Calculated properties

Sr<sub>6</sub>Ge<sub>5</sub>N<sub>2</sub> (001) [Pmmn, orthorhombic]
functional: r2SCAN+rVV10
work function: 1.9 eV

PtGe<sub>3</sub>O<sub>8</sub> [Cmmm, orthorhombic], temperature: 300
functional: DFT (r2SCAN)
lattice thermal conductivity along c at 300 K by the Boltzmann equation in r2SCAN: 49.90 W/(m K)

V<sub>2</sub>TiO<sub>7</sub> [Pbca, orthorhombic]
functional: r2SCAN+U
shear modulus: 37 GPa
Young's modulus: 89 GPa

SnGaAgSiP<sub>4</sub> (110) [I-4, tetragonal]
functional: DFT (r2SCAN)
remark: may be polar
surface energy: 0.8 J/m2

ThPbTe<sub>3</sub> (010) [Fddd, orthorhombic]
functional: DFT (r2SCAN)
surface energy: 0.3 J/m2

In<sub>2</sub>HgTe<sub>3</sub>Se [P3m1, trigonal]
functional: r2SCAN+rVV10
energy of formation: -0.3 eV/atom

Pt2AlSi3 [P-4m2]
functional: DFT (r2SCAN)
density: 8.66 g/cm³
energy above competing phases: -5 meV/atom
cohesive energy: 5.47 eV/atom
states at Fermi level: 0.18 per eV per atom

Ni3MnO6 [P-1], double counting: following, bands: r2scan, kelvin: 600, wavelength: 633
functional: r2SCAN+DMFT at 600 K with no U on the anions, paramagnetic, at long wavelengths
long-wave refractive index by DMFT: 3.56

magnesium tetraphosphide (MgP<sub>4</sub>) [P4<sub>1</sub>2<sub>1</sub>2, tetragonal]
functional: r2SCAN+rVV10
energy above competing phases: -108 meV/atom

GeWO<sub>4</sub> [Cmmm, orthorhombic]
functional: r2SCAN+U
volume: 10 Å³/atom

AlBO3 [Cmcm], temperature: 300
functional: DFT (r2SCAN)
lattice thermal conductivity along c at 300 K by the Boltzmann equation in r2SCAN: 26.64 W/(m K)

Ga<sub>5</sub>CsTe<sub>8</sub> [I-4m2, tetragonal], temperature: 600, bands: hse06, carriers: holes, doping: 19
functional: strained cells' stresses (r2SCAN+rVV10)
longitudinal modulus, as AMSET was given it: 46 GPa